{"compound": "Mg₂CdTeSe₂", "space_group": "Cmc2₁", "method": "HSEsol", "theoretical smallest direct gap [eV]": 2.74, "theoretical Eg (with SOC) [eV]": 2.55, "crystal density [g/cm^3]": 4.33, "ΔE vs. competing phases [meV per atom]": 60}
{"compound": "CeNi", "space_group": "Cmcm", "method": "r²SCAN", "shear modulus [GPa]": 14, "Young's modulus (Y) [GPa]": 40}
{"compound": "Sr₁₅Cu₈Ir₈VO₄₈", "space_group": "P1", "method": "r²SCAN+U", "remark": "the magnetic order is undecided", "net magnetic moment μ [μB/atom]": 0.04}
{"compound": "LaHBr₂", "space_group": "P6₃/mmc", "system": "(0001) facet", "method": "r²SCAN+rVV10", "electron affinity at the semilocal level [eV]": 3.19, "semilocal ionization energy [eV]": 7.37}
{"compound": "Li15AgTa16O48", "space_group": "P-1", "method": "r²SCANh", "cell volume per atom [A^3/atom]": 11.2}
{"compound": "NaLi2Bi", "space_group": "Fm-3m", "method": "an optimally tuned hybrid (PBE-based)", "tuned percentage of short-range HF exchange [%]": 43.7, "spread of the Wannier function used for tuning [Å²]": 3.55}
{"compound": "NiSbS3", "space_group": "C2/m", "method": "r²SCAN+rVV10", "bulk modulus B0 [GPa]": 52}
{"compound": "defect chalcopyrite zinc gallium selenide", "space_group": "I4̄", "method": "r²SCAN+rVV10", "crystal density [g/cm^3]": 5.20, "ΔE vs. competing phases [meV per atom]": -28, "crystal binding energy relative to isolated atoms [eV/atom]": 3.40, "experimental value": "density = 5.21 g/cm³ (defect chalcopyrite, structure uncertain)"}
{"compound": "Zn₂HfO₄", "space_group": "C2/m", "method": "r²SCAN", "optical dielectric constant": 3.90, "lowest zone-center optical phonon frequency [cm-1]": 84, "highest phonon frequency at Γ with the non-analytical term correction [cm-1]": 737}
{"compound": "antimony oxysulfide", "space_group": "P4/nmm", "system": "(110) facet", "method": "r²SCAN+D4", "remark": "perhaps lowered by a distortion", "surface formation energy [J m-2]": 0.23}
{"compound": "V₅Ge₃", "space_group": "I4/mcm", "method": "r²SCAN+rVV10", "net magnetic moment μ [μB/atom]": 0.00}
{"compound": "orthorhombic barium indate", "system": "gap: G0W0, wavelength: 589, thickness: 500", "method": "r²SCAN with independent particles and G0W0's gap, at long wavelengths", "long-wavelength refractive index (IPA)": 1.95, "static birefringence Δn (IPA)": 0.074}
{"compound": "Mn₆Fe₇", "space_group": "I4/mmm", "method": "r²SCAN", "average energy of a set of vacancies [eV]": 1.58}
{"compound": "K2HgSnTe4", "space_group": "I-42m", "method": "r²SCAN", "net magnetic moment μ [μB/atom]": 0.00}
{"compound": "MgV₂Ga₄", "space_group": "I4/mmm", "method": "r²SCAN", "net magnetic moment μ [μB/atom]": 0.00}
{"compound": "Cu₃Al", "space_group": "Pmmn", "system": "(121) facet", "method": "r²SCAN", "work function [eV]": 4.77}